Simulation summary

Crystal & Space group & System & Theory & Remark & Surface energy [J/m2] \\
\hline
TiMnFePt & F-43m & (110) surface, 6.4 Å film & DFT-r2SCAN & doubtful: it includes the strain energy of another functional's geometry & 2.05 \\
As$_{2}$GdNi$_{4}$ & P4$_{2}$/mnm & (001)-oriented surface, slab thickness = 9.3 Å & DFT-PBEsol & - & 1.76 \\